Simulation summary

We ran r2SCAN+rVV10 on a parallel bilayer of H-WTe2 on PtS2 with its upper layer shifted 1/6 of the cell's long diagonal from AbC CaC stacking (sites lettered from the bottom, anions in capitals, strained to a common lattice, AbC AbA is at 1/3) (remark: not checked against measurements) and found that its energy relative to AbC AbA stacking is 46.36 meV per unit cell, its interlayer spacing d (between the facing atomic planes) is 3.674 angstrom and its electrostatic potential step Δφ across the slab (vacuum above minus below) is 197.7 mV.
We ran r2SCAN+rVV10 on a parallel bilayer of H-WTe2 on HfS2 with its upper layer shifted 5/12 of the cell's long diagonal from AbC CaC stacking (sites lettered from the bottom, anions in capitals, strained to a common lattice, AbC AbA is at 1/3) (remark: not checked against measurements; rough, as the gap is nearly or fully closed) and found that its energy relative to AbC AbA stacking is 9.20 meV per unit cell, its interlayer spacing d (between the facing atomic planes) is 3.352 angstrom and its electrostatic potential step Δφ across the slab (vacuum above minus below) is 282.8 mV.